Computed values

intermetallic Mg8CuIn2 (#71) | r²SCAN | enthalpy of formation -0.07 eV per atom
intermetallic ZrNiAuIn (#216) | r²SCAN | enthalpy of formation -0.42 eV per atom
NaLi2NpS4 (I-4m2) | r²SCAN | enthalpy of formation -1.49 eV per atom
C12H9Cl2NO4 (#2) | r2SCAN+rVV10 | enthalpy of formation -0.30 eV per atom
francium lead fluoride (Fr2PbF8) (#12) | r²SCAN | enthalpy of formation -2.09 eV per atom
niobium aluminum boride (NbAlB) (#63) | r²SCAN | enthalpy of formation -0.58 eV per atom
intermetallic HfTi4Fe5 (#123) | r²SCAN | enthalpy of formation -0.18 eV per atom
calcium copper antimonide (CaCuSb) (#194) | r²SCAN | enthalpy of formation -0.79 eV per atom
cesium tungsten selenide (Cs2WSe4) (#62) | r2SCAN+rVV10 | enthalpy of formation -1.04 eV per atom
Ca3Ga3Ge3O14 (#150) | r²SCAN | enthalpy of formation -2.28 eV per atom
intermetallic Ba2ZnIn (#225) | r²SCAN | enthalpy of formation -0.34 eV per atom
Ti4Mo (I4/m) | r²SCAN | enthalpy of formation -0.03 eV per atom
Ba4Y2Cu5PdO14 (Pmmm) | r²SCAN | enthalpy of formation -2.04 eV per atom
monoclinic europia | r²SCAN | enthalpy of formation -3.11 eV per atom; vs measured: formation enthalpy -3.416 eV/atom (α monoclinic)
manganese palladium telluride (MnPdTe3) (#6) | r2SCAN+rVV10 | enthalpy of formation -0.29 eV per atom
intermetallic YMg2Sn (#123) | r²SCAN | enthalpy of formation -0.46 eV per atom
intermetallic SrZn5 (#191) | r²SCAN | enthalpy of formation -0.23 eV per atom
sodium gadolinium titanium oxide (NaGdTi2O6) (#31) | r²SCAN | enthalpy of formation -3.29 eV per atom
NaSn3P3 (Pmc21) | r2SCAN+rVV10 | enthalpy of formation -0.21 eV per atom
scandium gold carbide (Sc3AuC) (#74) | r²SCAN | enthalpy of formation -0.76 eV per atom
barium mercury technetium fluoride (BaHg2TcF8) (#2) | r²SCAN | enthalpy of formation -2.51 eV per atom
cesium potassium cobalt iodide (CsKCoI4) (#11) | r2SCAN+U+rVV10 | enthalpy of formation -1.14 eV per atom
ruthenium osmium antimonide (RuOsSb4) (#10) | r²SCAN | enthalpy of formation -0.17 eV per atom
Zr(Se2O5)(SeO4) (#9) | r²SCAN | enthalpy of formation -1.36 eV per atom
calcium bismuth rhodium oxide (CaBiRhO6) (#163) | r²SCAN | enthalpy of formation -1.38 eV per atom
K2LiBP2O8 (#14) | r²SCAN | enthalpy of formation -2.53 eV per atom
La5NS4 (#166) | r²SCAN | enthalpy of formation -2.24 eV per atom
aluminum titanium tantalum oxide (AlTiTaO6) (#163) | r²SCAN | enthalpy of formation -3.20 eV per atom
Rb3VOF5 (I4mm) | r2SCAN+U | enthalpy of formation -3.00 eV per atom
Nb2PtSe2S4 (C2/m) | r2SCAN+rVV10 | enthalpy of formation -0.94 eV per atom
Li2PbThS4 (P2/m) | r²SCAN | enthalpy of formation -1.54 eV per atom
intermetallic Ca3Pd3Sn8 (#12) | r²SCAN | enthalpy of formation -0.49 eV per atom